Simulation summary

r²SCAN predicts that PaMnFeP2 (I-4m2) has an interband ε2 (3 eV) of 16 and an interband ε2 (5 eV) of 10. r2SCAN+rVV10 predicts that Na2SrUTe4 (I-4m2) has a nearest neighbours (U–Te) of 2.99 Å, a nearest neighbours (Na–Te) of 3.19 Å and a nearest neighbours (Sr–Te) of 3.20 Å. r²SCAN predicts that La2CrGa6 (Fm-3m) has a plasma frequency of 2.24 eV, a rms Fermi velocity of 3.16 ×10⁵ m/s and a resistivity times mean free path of 33.9 ×10⁻¹⁶ Ω m². r²SCAN predicts that Nd2Sn2O7 (Fd-3m) has an electron density of states mass of 0.35 m_e, an effective density of conduction states at 300 K of 5.1e+18 per cm³, a distance to the next conduction band of 1.52 eV, a hole mass of 2.0 m_e, a hole density of states mass of 4.4 m_e and an effective density of valence states at 300 K of 2.3e+20 per cm³. r²SCAN gives La11Mg9Pd4 (Cmmm) a volume of 28.9 Å³ per atom. r²SCAN predicts that TaVCrRu (F-43m) has a states at the Fermi level of 0.32 per eV per atom. r²SCAN predicts that NbO2F (Cc) has a mean Bader charge (Nb) of 2.96 e, a mean Bader charge (O) of -1.10 e and a mean Bader charge (F) of -0.75 e. r²SCAN gives ordered ScMg2.5Zn0.5 (Amm2) a density of 2.69 g/cm³. r²SCAN gives Pd2Au3In2 (C2/m) an absorption of a small sphere in water (400 to 700 nm) of 23 μm²/μm³ and an absorption of a small sphere in water (700 to 1350 nm) of 3.7 μm²/μm³. r²SCAN gives Ca2Rh3Sn5 (Cmc21) a states at the Fermi level per eV per atom of its element (Ca 3d) of 0.37, a states at the Fermi level per eV per atom of its element (Rh 4d) of 0.57, a states at the Fermi level per eV per atom of its element (Sn 5s) of 0.071 and a states at the Fermi level per eV per atom of its element (Sn 5p) of 0.44. r²SCAN gives Na2Ti2As2O (I4/mmm) an electron mass (in the ab plane) of 0.63 m_e. r²SCAN predicts that Ti5Ge2Bi (I4/mcm) has a shear modulus of 72.2 GPa, a Young's modulus of 182 GPa, a Poisson ratio of 0.26, a density of 7.11 g/cm³, a hydrostatic bulk modulus of 125 GPa and a universal anisotropy index of 0.20.